Simulation summary

Q: What does r2SCAN+SOC + Boltzmann transport with a constant mean free path give for Y4C5 (Pbam) (r2SCAN structure, axes c < a < b) (remark: the same calculation in r2SCAN missed its lab check)?
A: The Hall carrier concentration n_H at 295 K (from the magnitude of the mean R_H) is 4.04 ×10²² cm⁻³ and the Hall mobility μ_H at 295 K per nanometer of mean free path is 0.727 cm²/Vs.

Q: What does r2SCAN + Boltzmann transport with a constant mean free path give for Mo5Ge3C (P63/mcm, hexagonal) (r2SCAN-optimized geometry) (remark: this method missed its lab check; so anisotropic that a polycrystal's value can lie far from the mean)?
A: The Hall carrier concentration n_H at 295 K (from the magnitude of the mean R_H) is 3.94 ×10²² cm⁻³ and the Hall mobility μ_H at 295 K per nanometer of mean free path is 1.03 cm²/Vs.

Task: estimate the r2SCAN + Boltzmann transport with a constant mean free path result for Y2CdGe2 (P4/mbm, tetragonal) (r2SCAN-optimized geometry) (remark: this method missed its lab check).
Answer: Hall carrier concentration n_H at 295 K (from the magnitude of the mean R_H) 1.19 ×10²² cm⁻³ and Hall mobility μ_H at 295 K per nanometer of mean free path 1.70 cm²/Vs

Task: estimate the LAK + Boltzmann transport with a constant mean free path result for Hf2NiP (P21/m, monoclinic) (r²SCAN geometry, b < a < c setting) (remark: the same calculation in r2SCAN missed its lab check; so anisotropic that a polycrystal's value can lie far from the mean).
Answer: Hall carrier concentration n_H at 295 K (from the magnitude of the mean R_H) 1.46 ×10²² cm⁻³ and Hall mobility μ_H at 295 K per nanometer of mean free path 2.12 cm²/Vs

Q: What does r2SCAN+SOC + Boltzmann transport with a constant mean free path give for SrPt2As2 (P21/c, monoclinic) (r2SCAN-relaxed structure, b < c < a) (remark: the same calculation in r2SCAN missed its lab check; so anisotropic that a polycrystal's value can lie far from the mean)?
A: The Hall carrier concentration n_H at 295 K (from the magnitude of the mean R_H) is 7.64 ×10²² cm⁻³ and the Hall mobility μ_H at 295 K per nanometer of mean free path is 0.324 cm²/Vs.

Q: What does HSE06 + Boltzmann transport with a constant mean free path give for ScPtSi (Pnma, orthorhombic) (r²SCAN geometry, b < a < c setting) (remark: the same calculation in r2SCAN missed its lab check; so anisotropic that a polycrystal's value can lie far from the mean)?
A: The Hall carrier concentration n_H at 295 K (from the magnitude of the mean R_H) is 1.77 ×10²² cm⁻³ and the Hall mobility μ_H at 295 K per nanometer of mean free path is 1.91 cm²/Vs.

Task: estimate the PBEsol + Boltzmann transport with a constant mean free path result for Sc3Ni2Si3 (Cmcm, orthorhombic) (structure optimized with r2SCAN, axes chosen so that c > b > a) (remark: the same calculation in r2SCAN missed its lab check).
Answer: Hall carrier concentration n_H at 295 K (from the magnitude of the mean R_H) 1.77 ×10²² cm⁻³ and Hall mobility μ_H at 295 K per nanometer of mean free path 1.34 cm²/Vs

Q: What does PBEsol + Boltzmann transport with a constant mean free path give for Zr5Sn3N (P63/mcm, hexagonal) (r2SCAN-optimized geometry) (remark: the same calculation in r2SCAN missed its lab check)?
A: The Hall carrier concentration n_H at 295 K (from the magnitude of the mean R_H) is 1.15 ×10²² cm⁻³ and the Hall mobility μ_H at 295 K per nanometer of mean free path is 2.17 cm²/Vs.

Task: estimate the r2SCAN+SOC + Boltzmann transport with a constant mean free path result for D022 TaNi3 (r2SCAN-optimized geometry) (remark: the same calculation in r2SCAN missed its lab check).
Answer: Hall carrier concentration n_H at 295 K (from the magnitude of the mean R_H) 6.17 ×10²² cm⁻³ and Hall mobility μ_H at 295 K per nanometer of mean free path 0.756 cm²/Vs

Task: estimate the PBEsol + Boltzmann transport with a constant mean free path result for BaPtAs2 (Cmcm) (r2SCAN structure, axes c < a < b) (remark: the same calculation in r2SCAN missed its lab check; so anisotropic that a polycrystal's value can lie far from the mean).
Answer: Hall carrier concentration n_H at 295 K (from the magnitude of the mean R_H) 4.86 ×10²² cm⁻³ and Hall mobility μ_H at 295 K per nanometer of mean free path 0.595 cm²/Vs

Q: What does LAK + Boltzmann transport with a constant mean free path give for YAgSb2 (P4/nmm, tetragonal) (r2SCAN-optimized geometry) (remark: the same calculation in r2SCAN missed its lab check; may not be converged; so anisotropic that a polycrystal's value can lie far from the mean)?
A: The Hall carrier concentration n_H at 295 K (from the magnitude of the mean R_H) is 3.51 ×10²² cm⁻³ and the Hall mobility μ_H at 295 K per nanometer of mean free path is 0.731 cm²/Vs.

Q: What does HSE06 + Boltzmann transport with a constant mean free path give for Pd2Be (I4/mmm, tetragonal) (r2SCAN-optimized geometry) (remark: the same calculation in r2SCAN missed its lab check)?
A: The Hall carrier concentration n_H at 295 K (from the magnitude of the mean R_H) is 15.1 ×10²² cm⁻³ and the Hall mobility μ_H at 295 K per nanometer of mean free path is 0.449 cm²/Vs.

Q: What does r2SCAN + Boltzmann transport with a constant mean free path give for CsHg2 (Imma, orthorhombic) (structure optimized with r2SCAN, axes chosen so that c > b > a) (remark: this method missed its lab check; the bands' parts of the mean Hall coefficient nearly cancel, so unequal scattering could change even its sign)?
A: The Hall carrier concentration n_H at 295 K (from the magnitude of the mean R_H) is 5.33 ×10²² cm⁻³ and the Hall mobility μ_H at 295 K per nanometer of mean free path is 0.400 cm²/Vs.

Task: estimate the PBEsol + Boltzmann transport with a constant mean free path result for ditungsten nitride (W2N) (I41/amd, tetragonal) (r2SCAN-optimized geometry) (remark: the same calculation in r2SCAN missed its lab check; the lattice has imaginary phonons at 295 K in one or more functionals).
Answer: Hall carrier concentration n_H at 295 K (from the magnitude of the mean R_H) 3.17 ×10²² cm⁻³ and Hall mobility μ_H at 295 K per nanometer of mean free path 2.31 cm²/Vs

Q: What does HSE06 + Boltzmann transport with a constant mean free path give for LiCu2Ge (Fm-3m, cubic) (r2SCAN-optimized geometry) (remark: the same calculation in r2SCAN missed its lab check)?
A: The Hall carrier concentration n_H at 295 K (from the magnitude of the mean R_H) is 3.83 ×10²² cm⁻³ and the Hall mobility μ_H at 295 K per nanometer of mean free path is 1.73 cm²/Vs.

Task: estimate the r2SCAN + Boltzmann transport with a constant mean free path result for LiNi2P2 (I4/mmm, tetragonal) (r2SCAN-optimized geometry) (remark: this method missed its lab check).
Answer: Hall carrier concentration n_H at 295 K (from the magnitude of the mean R_H) 5.35 ×10²² cm⁻³ and Hall mobility μ_H at 295 K per nanometer of mean free path 1.03 cm²/Vs

Q: What does r2SCAN+SOC + Boltzmann transport with a constant mean free path give for ZrNiAl (P-62m, hexagonal) (r2SCAN-optimized geometry) (remark: the same calculation in r2SCAN missed its lab check; so anisotropic that a polycrystal's value can lie far from the mean)?
A: The Hall carrier concentration n_H at 295 K (from the magnitude of the mean R_H) is 0.265 ×10²² cm⁻³.

Q: What does r2SCAN+SOC + Boltzmann transport with a constant mean free path give for HfAu3 (Pmmn) (r2SCAN structure, axes a < c < b) (remark: the same calculation in r2SCAN missed its lab check; so anisotropic that a polycrystal's value can lie far from the mean)?
A: The Hall carrier concentration n_H at 295 K (from the magnitude of the mean R_H) is 17.0 ×10²² cm⁻³ and the Hall mobility μ_H at 295 K per nanometer of mean free path is 0.246 cm²/Vs.

Task: estimate the r2SCAN + Boltzmann transport with a constant mean free path result for YPtSi (Pnma, orthorhombic) (r²SCAN geometry, b < a < c setting) (remark: this method missed its lab check; so anisotropic that a polycrystal's value can lie far from the mean).
Answer: Hall carrier concentration n_H at 295 K (from the magnitude of the mean R_H) 3.20 ×10²² cm⁻³ and Hall mobility μ_H at 295 K per nanometer of mean free path 1.18 cm²/Vs

Q: What does r2SCAN+SOC + Boltzmann transport with a constant mean free path give for K4Au7Ge2 (R-3m, rhombohedral) (r2SCAN-optimized geometry) (remark: the same calculation in r2SCAN missed its lab check)?
A: The Hall carrier concentration n_H at 295 K (from the magnitude of the mean R_H) is 0.587 ×10²² cm⁻³ and the Hall mobility μ_H at 295 K per nanometer of mean free path is 2.37 cm²/Vs.

Task: estimate the HSE06 + Boltzmann transport with a constant mean free path result for TiIrGe (Pnma, orthorhombic) (r²SCAN geometry, b < a < c setting) (remark: the same calculation in r2SCAN missed its lab check).
Answer: Hall carrier concentration n_H at 295 K (from the magnitude of the mean R_H) 17.9 ×10²² cm⁻³ and Hall mobility μ_H at 295 K per nanometer of mean free path 0.205 cm²/Vs

Task: estimate the r2SCAN+SOC + Boltzmann transport with a constant mean free path result for titanium monoarsenide (TiAs) (P63/mmc, hexagonal) (r2SCAN-optimized geometry) (remark: the same calculation in r2SCAN missed its lab check).
Answer: Hall carrier concentration n_H at 295 K (from the magnitude of the mean R_H) 2.86 ×10²² cm⁻³ and Hall mobility μ_H at 295 K per nanometer of mean free path 0.910 cm²/Vs

Q: What does HSE06 + Boltzmann transport with a constant mean free path give for BaPt4Ge12 (Im-3) (r2SCAN structure) (remark: the same calculation in r2SCAN missed its lab check)?
A: The Hall carrier concentration n_H at 295 K (from the magnitude of the mean R_H) is 1.04 ×10²² cm⁻³ and the Hall mobility μ_H at 295 K per nanometer of mean free path is 3.05 cm²/Vs.

Q: What does r2SCAN + Boltzmann transport with a constant mean free path give for Au2TiAl (Fm-3m) (r2SCAN structure) (remark: this method missed its lab check; the lattice has imaginary phonons at 295 K in one or more functionals)?
A: The Hall carrier concentration n_H at 295 K (from the magnitude of the mean R_H) is 1.62 ×10²² cm⁻³ and the Hall mobility μ_H at 295 K per nanometer of mean free path is 2.88 cm²/Vs.

Task: estimate the HSE06 + Boltzmann transport with a constant mean free path result for Pt5AlP (P4/mmm, tetragonal) (r2SCAN-optimized geometry) (remark: the same calculation in r2SCAN missed its lab check).
Answer: Hall carrier concentration n_H at 295 K (from the magnitude of the mean R_H) 2.99 ×10²² cm⁻³ and Hall mobility μ_H at 295 K per nanometer of mean free path 0.449 cm²/Vs

Q: What does PBEsol + Boltzmann transport with a constant mean free path give for orthorhombic CuS (Cmcm) (r2SCAN structure, axes a < b < c) (remark: the same calculation in r2SCAN missed its lab check; so anisotropic that a polycrystal's value can lie far from the mean)?
A: The Hall carrier concentration n_H at 295 K (from the magnitude of the mean R_H) is 1.31 ×10²² cm⁻³ and the Hall mobility μ_H at 295 K per nanometer of mean free path is 2.16 cm²/Vs.

Q: What does PBEsol + Boltzmann transport with a constant mean free path give for NiPdAs (P-62m) (r2SCAN structure) (remark: the same calculation in r2SCAN missed its lab check)?
A: The Hall carrier concentration n_H at 295 K (from the magnitude of the mean R_H) is 10.9 ×10²² cm⁻³ and the Hall mobility μ_H at 295 K per nanometer of mean free path is 0.455 cm²/Vs.

Task: estimate the r2SCAN+SOC + Boltzmann transport with a constant mean free path result for Zr2Be17 (R-3m) (r2SCAN structure) (remark: the same calculation in r2SCAN missed its lab check).
Answer: Hall carrier concentration n_H at 295 K (from the magnitude of the mean R_H) 5.63 ×10²² cm⁻³ and Hall mobility μ_H at 295 K per nanometer of mean free path 0.605 cm²/Vs

Task: estimate the LAK + Boltzmann transport with a constant mean free path result for C11b Hf2Cu (r2SCAN-optimized geometry) (remark: the same calculation in r2SCAN missed its lab check).
Answer: Hall carrier concentration n_H at 295 K (from the magnitude of the mean R_H) 1.44 ×10²² cm⁻³ and Hall mobility μ_H at 295 K per nanometer of mean free path 2.35 cm²/Vs

Task: estimate the PBEsol + Boltzmann transport with a constant mean free path result for yttrium dodecaboride (YB12) (Fm-3m, cubic) (r2SCAN-optimized geometry) (remark: the same calculation in r2SCAN missed its lab check).
Answer: Hall carrier concentration n_H at 295 K (from the magnitude of the mean R_H) 1.31 ×10²² cm⁻³ and Hall mobility μ_H at 295 K per nanometer of mean free path 2.55 cm²/Vs

Task: estimate the r2SCAN+SOC + Boltzmann transport with a constant mean free path result for ZrPtGa (P-62m, hexagonal) (r2SCAN-optimized geometry) (remark: the same calculation in r2SCAN missed its lab check; so anisotropic that a polycrystal's value can lie far from the mean; numerically unsure, as it hardly conducts in one direction).
Answer: Hall carrier concentration n_H at 295 K (from the magnitude of the mean R_H) 1.56 ×10²² cm⁻³

Task: estimate the LAK + Boltzmann transport with a constant mean free path result for HfSiTe (P4/nmm) (r2SCAN structure) (remark: the same calculation in r2SCAN missed its lab check; without dispersion, so weakly bound layers or chains may lie too far apart; so anisotropic that a polycrystal's value can lie far from the mean).
Answer: Hall carrier concentration n_H at 295 K (from the magnitude of the mean R_H) 1.06 ×10²² cm⁻³ and Hall mobility μ_H at 295 K per nanometer of mean free path 2.09 cm²/Vs